When an O atom (bonded to 2 In and 2 Zn; 3.66 Å from the defect) at interstitial H (charge +1; as a hydroxyl; nearest metals Zn at 2.4 Å, Zn at 2.6 Å, Zn at 2.6 Å, Zn at 2.6 Å and Zn at 2.7 Å) in a-InZnO (In:Zn = 1:2) is calculated with HSE06 on r2SCAN geometries (remark: such values missed their lab check; a learned potential made the glass; the structure isn't a minimum in HSE06), the quadrupole coupling C_Q of ¹⁷O is 1.26 MHz. We ran LAK on r2SCAN geometries on an O atom (bonded to 1 In, 1 Ga and 1 Zn; 3.51 Å from the defect) at an O vacancy (charge 0; the missing O was bonded to 1 In, 1 Ga and 1 Zn; nearest metals In at 1.6 Å, Ga at 1.6 Å, Zn at 2.7 Å, Zn at 3.1 Å and Ga at 3.4 Å) in a-InGaZnO4 (remark: such values missed their lab check; a learned potential made the glass) and found that its quadrupole coupling C_Q of ¹⁷O is 4.99 MHz. We ran r2SCAN on an O atom (bonded to 1 In and 2 Ga; to 2 In and 2 Ga without the defect; 1.86 Å from the defect) at interstitial H (charge +1; as a hydroxyl; nearest metals Zn at 2.4 Å, Ga at 2.5 Å, In at 2.6 Å, In at 2.9 Å and Ga at 3.0 Å) in a-In–Ga–Zn–O with cation ratio In:Ga:Zn = 3:2:1 (remark: such values missed their lab check; a learned potential made the glass) and found that its quadrupole coupling C_Q of ¹⁷O is 2.31 MHz and its field-gradient asymmetry η is 0.18. We ran r2SCAN on an O atom (bonded to 2 In and 2 Zn at 1.86 to 2.22 Å) in a-In–Ga–Zn–O with cation ratio In:Ga:Zn = 2:1:1 (defect-free, quenched sample 4) (remark: such values missed their lab check; a learned potential made the glass) and found that its quadrupole coupling C_Q of ¹⁷O is -1.99 MHz and its field-gradient asymmetry η is 0.80. When an O atom (bonded to 3 In and 1 Zn; 3.25 Å from the defect) at an O vacancy holding two H (charge +2; as one H on metal and a hydroxyl; the missing O was bonded to 3 In and 1 Ga; nearest metals Ga at 1.7 Å, In at 2.3 Å, In at 2.6 Å, In at 2.9 Å and In at 3.3 Å) in a-In–Ga–Zn–O with cation ratio In:Ga:Zn = 3:1:1 is calculated with HSE06 on r2SCAN geometries (remark: such values missed their lab check; a learned potential made the glass), the quadrupole coupling C_Q of ¹⁷O is -3.07 MHz. When an O atom (bonded to 2 In, 1 Ga and 1 Zn; 3.24 Å from the defect) at an O vacancy holding one H (charge +1; as H on metal; the missing O was bonded to 2 In, 1 Ga and 1 Zn; nearest metals Ga at 1.7 Å, In at 2.1 Å, In at 2.6 Å, Zn at 2.6 Å and Ga at 3.7 Å) in a-In–Ga–Zn–O with cation ratio In:Ga:Zn = 1:3:2 is calculated with LAK on r2SCAN geometries (remark: such values missed their lab check; a learned potential made the glass), the quadrupole coupling C_Q of ¹⁷O is -2.77 MHz. We ran r2SCAN on an O atom (bonded to 1 In, 1 Ga and 1 Zn; 3.23 Å from the defect) at an O vacancy (charge 0; the missing O was bonded to 1 In, 1 Ga and 1 Zn; nearest metals Ga at 1.4 Å, In at 1.8 Å, Zn at 2.4 Å, Zn at 3.2 Å and Zn at 3.3 Å) in a-In–Ga–Zn–O with cation ratio In:Ga:Zn = 1:1:2 (remark: such values missed their lab check; a learned potential made the glass) and found that its quadrupole coupling C_Q of ¹⁷O is 5.49 MHz and its field-gradient asymmetry η is 0.65. We ran HSE06 on r2SCAN geometries on an O atom (bonded to 2 In and 1 Zn; 2.86 Å from the defect) at an O vacancy (charge +2; the missing O was bonded to 4 In; nearest metals In at 2.1 Å, In at 2.3 Å, In at 2.6 Å, In at 2.7 Å and Zn at 3.0 Å) in amorphous In-Zn oxide (In:Zn = 1:1) (remark: such values missed their lab check; a learned potential made the glass; includes a lasting rearrangement of the glass) and found that its quadrupole coupling C_Q of ¹⁷O is 5.27 MHz. We ran LAK on r2SCAN geometries on an O atom (bonded to 3 In; 3.24 Å from the defect) at an O vacancy (charge +2; the missing O was bonded to 4 In; nearest metals In at 2.2 Å, In at 2.5 Å, In at 2.9 Å, In at 3.0 Å and In at 3.6 Å) in a-In2O3 (remark: such values missed their lab check; a learned potential made the glass) and found that its quadrupole coupling C_Q of ¹⁷O is 5.47 MHz. We ran LAK on r2SCAN geometries on an O atom (bonded to 1 Ga and 3 Zn; 3.06 Å from the defect) at an O vacancy holding one H (charge +1; as H on metal; the missing O was bonded to 2 Ga and 2 Zn; nearest metals Zn at 1.6 Å, Zn at 1.9 Å, Ga at 3.1 Å, Zn at 3.1 Å and Ga at 3.2 Å) in a-GaZnO (Ga:Zn = 1:1) (remark: such values missed their lab check; a learned potential made the glass; includes a lasting rearrangement of the glass; the sign means little, as η is near 1) and found that its quadrupole coupling C_Q of ¹⁷O is 1.93 MHz. We ran r2SCAN on an O atom (bonded to 1 In and 2 Ga; 1.71 Å from the defect) at interstitial H (charge +1; as a hydroxyl; nearest metals In at 2.5 Å, In at 2.7 Å, In at 2.7 Å, Ga at 2.8 Å and Ga at 2.9 Å) in a-InGaO (In:Ga = 3:1) (remark: such values missed their lab check; a learned potential made the glass; includes a lasting rearrangement of the glass) and found that its quadrupole coupling C_Q of ¹⁷O is -3.52 MHz and its field-gradient asymmetry η is 0.75. When an O atom (of a hydroxyl; neighbours In at 2.16 Å (which has 6 O), In at 2.31 Å (6 O); H at 0.969 Å; 0.97 Å from the defect) at interstitial H (charge +1; as a hydroxyl; nearest metals In at 2.6 Å, In at 2.7 Å, Zn at 2.7 Å, Zn at 2.8 Å and Zn at 3.0 Å) in a-In–Ga–Zn–O with cation ratio In:Ga:Zn = 2:1:2 is calculated with r2SCAN (remark: such values missed their lab check; a learned potential made the glass), the quadrupole coupling C_Q of ¹⁷O is -6.64 MHz and the field-gradient asymmetry η is 0.18.